| crystal | symmetry | system | method | remark | result | experiment |
|---|---|---|---|---|---|---|
| orthorhombic Ag<sub>3</sub>Sn | - | (100)-oriented surface, film thickness 7.3 Å | r2SCAN+D3(BJ)+SOC | - | theoretical band gap 0.00 eV | bulk Ag3Sn (Pmmn): band gap 0 eV (a metal, no gap) |
| KSbO<sub>2</sub> | C2/c | (001)-oriented surface, film thickness 11.5 Å | hybrid DFT (HSE06) | - | ionization potential 5.16 eV | - |
| Fe<sub>2</sub>O<sub>3</sub> (ferric oxide) | R-3c | (0001)-oriented surface, film thickness 8.9 Å | DFT (PBE) | - | mean distance to the nearest neighbour 1.888 Å; distance between the film's outermost nuclei 7.895 Å | - |
| ordered MoS<sub>1.25</sub>Te<sub>0.75</sub> | P3m1 | neutral Va<sub>Te</sub> center (site 1 of 3), 36-atom host supercell | DFT (r2SCAN) | - | net spin moment of the cell 0.084 μB; largest spin moment on one atom 0.021 μB | - |
| MoSi2-type OsAl<sub>2</sub> | - | Cd<sub>Al</sub> center, doped at 1 in 32, biaxially strained by -1.6% in the (001) plane | DFT (PBE) | - | lattice constant a 3.133 Å; lattice constant c 8.506 Å; mean distance from the doped site to its 14 nearest neighbours 2.846 Å; change in volume per atom 0.777 % | - |
| ordered Al<sub>0.25</sub>Ga<sub>0.75</sub>H<sub>3</sub> | R-3m | - | DFT (PBEsol) | - | bulk modulus 33 GPa | - |
| ZnSiN<sub>2</sub> (zinc silicon nitride) | P3m1 | - | r2SCAN+D3(BJ) | without LO-TO splitting | highest zone-center phonon 1034 cm-1 | - |
| LiAl<sub>3</sub> | I4/mmm | - | PET-MAD-S 1.6 (machine-learned potential) | - | volume 16.0 Å³/atom | - |
| NbAl | P-6m2 | - | PET-OMat-S (machine-learned potential) | - | formation energy -0.19 eV/atom | - |
| Ba2PbAs2O8 | P1 | - | DFT (PBEsol) | - | mean distance from Ba to its 5 nearest neighbours 2.731 Å | - |
| Na<sub>6</sub>AuCuO<sub>4</sub> | Cmmm | - | WC | - | electron effective mass 0.96 m_e | - |
| Cs<sub>2</sub>MoTlF<sub>6</sub> | Fm-3m | (110)-oriented surface, film thickness 10.1 Å | r2SCAN+D3(BJ) | doubtful: it includes the strain energy of another functional's geometry | surface energy 0.35 J/m2 | - |